Simulation summary

Within BEEF-vdW, Mg2Ga2Te2Se3 (C2/m) is found to have an atomic volume of 27.7 Å3/atom.
ZnAlPS (R3m) was studied in PET-MAD-S 1.6+D3(BJ) (machine-learned potential), where its atomic volume equals 19.7 Å3/atom.
CeGa2 (P6/mmm) was studied in DFT (PBEsol), where its atomic volume equals 21.2 Å3/atom.
Within DFT (PBEsol), ordered Cs2As0.5P2.5 (Cm) is found to have an atomic volume of 35.4 Å3/atom.
Within DFT (PBEsol), Mg2TaPt3 (P4/mmm) is found to have an atomic volume of 15.6 Å3/atom.
Ag2Zn2AlGaTe6 (P1) was studied in DFT (PBEsol), where its atomic volume equals 29.2 Å3/atom.
Within DFT (PBEsol), NbW (P4/nmm) is found to have an atomic volume of 16.5 Å3/atom.
Ag3AuIn8 (P422) was studied in HSE03, where its atomic volume equals 22.7 Å3/atom.
ordered Cs0.5Rb0.5LiCdTe2 (C222) was studied in DFT-LDA, where its atomic volume equals 30.4 Å3/atom.
NiTa2S6 (C2/m) was studied in rVV10, where its atomic volume equals 19.5 Å3/atom.
Within PET-OMat-S (machine-learned potential), ordered Ta0.5Nb0.5Pd3 (P-6m2) is found to have an atomic volume of 15.6 Å3/atom.
MoRu3Ge4 (R3) was studied in DFT (PBEsol), where its atomic volume equals 14.3 Å3/atom.